- gas-phase reaction Ti(tBu)Cl3 → TiCl3 + tBu: a collision-limit estimate on ωB97M(2)//PBE0-D3(BJ) (remark: not checked against measurements) log10 of an upper bound on the high-pressure rate constant in s⁻¹ (200 °C) -2.5, log10 of an upper bound on the high-pressure rate constant in s⁻¹ (300 °C) 1.3, log10 of an upper bound on the high-pressure rate constant in s⁻¹ (400 °C) 4.0
- a-C:H with 36 at.% H (modeled as C96H54), one Kr atom, saddle-point configuration at one amorphous cell's bottleneck, nearest atom 1.64 Å from the bottleneck center in the gas-free matrix, minimum penetrant–matrix distance Kr–H 2.14 Å: r²SCAN+rVV10 (remark: the glass is a bond-switching model) harmonic wavenumber of the guest with the glass held still (highest mode) 230 cm-1, harmonic wavenumber of the guest with the glass held still (2nd highest mode) 120 cm-1
- C (space group Fd-3m), Er on C's site: HSE (remark: a charge may not be stable; not checked against measurements) highest stable charge 2 e
- a-HfO2 slab with 6.7 surface OH per nm², trimethoxy(phenyl)silane adsorbed, cell footprint 1.19 nm²: r²SCAN+rVV10 (remark: not checked against measurements; includes a surface proton's move; one patch of a glass that a learned potential made) molecular adsorption energy (negative if bound) -1.69 eV
- bare (111)-oriented iridium surface, surface Ir atom (bonded to 9 Ir, and to S of the adsorbate; 0.1 Å above the adsorbate-free surface's top heavy atom) beside intact adsorbed H2S, at a coverage of 0.98/nm²: PBEsol ΔSCF on r²SCAN+rVV10 geometries (remark: at best metastable, as a reacted form is lower) core-level Ir 4f7/2 binding energy (from the Fermi level, calibrated to one measured line) 60.67 eV, core-level Ir 4f7/2 binding-energy shift (relative to the substrate's own line) -0.14 eV
- alpha-Al2O3 (space group R-3c, No. 167), (C_Al + Ca_Al) complex, charge -2, C1 symmetry, local vibrational mode: the 2nd highest of 2, mainly a stretch of O-C: r²SCAN (remark: its lab check passed, but had no case like this) isotope shift of the harmonic wavenumber (¹³C in place of ¹²C at the defect's C) -21.5 cm-1, isotope shift of the harmonic wavenumber (¹⁸O in place of ¹⁶O at an O 1.39 Å from the defect's C) -13.4 cm-1
- amorphous mixed oxide of indium, gallium and zinc in the atomic proportions 3:1:2, In atom (with a share of the trapped electrons; neighbours O at 2.13, 2.17 and 2.30 Å; nearest metal Ga at 2.59 Å; 5.25 Å from the defect) at an O vacancy holding one H (charge -1; as H on metal; the missing O was bonded to 2 In and 1 Ga; nearest metals In at 2.0 Å, In at 2.3 Å, Ga at 2.4 Å, Ga at 3.0 Å and Zn at 3.5 Å): HSE06 ΔSCF on r²SCAN geometries (remark: not checked against measurements; a learned potential made the glass; metals trap two of the electrons, and in HSE06 such forms are almost never as stable as charge +1; without the cell's charged background, about 0.2 eV higher per unit of positive charge) core-level In 3d binding-energy shift (relative to its element's mean in the defect-free film) -0.10 eV
- isolated neutral Cl–Te diatomic system, spin-polarized (unrestricted), lowest state found: scalar-relativistic LDA (remark: unlike r2SCAN's) net number of unpaired spins (0.3 Å apart) 1
- otherwise H-passivated (110) surface of Si, loss peak (mostly the Si-H stretch of SiH bonded to three Si; the higher in wavenumber of 2 such) in the infrared difference spectrum (after less before, reacting groups only, field normal to the surface, 20 cm-1 line width) of the step SiH2CH3* → SiH* + CH4(g) (at two bonded surface atoms (Si-SiH2CH3 and Si-H)), cell covering 1.3 square nanometres: r²SCAN+rVV10 (remark: not checked against measurements; this method's intensities are noisy on Si and Ge, and weak ones by twofold or more; the product may have lower forms) infrared intensity lost (per cell, as that of one line of the same height) 2.5 km/mol
- α-quartz SiO2(0001) with 9.7 geminal silanols per nm², band of the Si-O stretch of OH bonded to Si (mixed with the motion of the slab's own bonds; the lower in wavenumber of 2 such; one mode per cell), cell covering 1.4 square nanometres: rev-vdW-DF2 (remark: not checked against measurements; less sure, as it couples to atoms that were held) infrared intensity (per cell, field normal to the surface) 410 km/mol
- initially bare amorphous InGaZnO4 surface at hydrogen coverage of 5.2 atoms nm⁻², simulation cell with a 1.16 nm² cross-section parallel to the surface: r²SCAN+rVV10 (remark: a rebuilt layer, which a real surface needn't reach; one patch of a glass that a learned potential made) mean Bader charge before the modification (surface Ga bonded to 1 H of the added atoms) 1.92 e, mean Bader charge after the modification (surface Ga bonded to 1 H of the added atoms) 1.68 e, mean length of the intact back bonds to O before the modification (surface Ga bonded to 1 H of the added atoms) 1.865 Å, mean length of the intact back bonds to O after the modification (surface Ga bonded to 1 H of the added atoms) 1.894 Å
- (100) facet of HfF4, reaction Hf(hfac)2* + 2 F* → Hf vacancy + HfF2(hfac)2(g) at a top Hf atom (originally bonded to 6 F), simulation cell with a 1.52 nm² cross-section parallel to the surface: ωB97M-V//r²SCAN+rVV10 (remark: not checked against measurements; a state may be metastable; crowded by its periodic images) desorption energy of the etch product 4.08 eV